Computed values

cubic Au [Fm3̄m, cubic], Sb on Au's site at the 1/2⟨110⟩ 60° dislocation, Burgers vector b = 1/2⟨110⟩, ξ = ⟨110⟩, glide on (111), linear defect density of 1 per 8.7 Å by PBEsol -> Sb nearest-neighbour distance at the dislocation core 2.83 angstrom, Löwdin charge on Sb at the dislocation core -0.39 e, distance r from the core center, most stable site 5.2 angstrom, Voronoi excess volume of its most favourable core site before segregation 4.1 %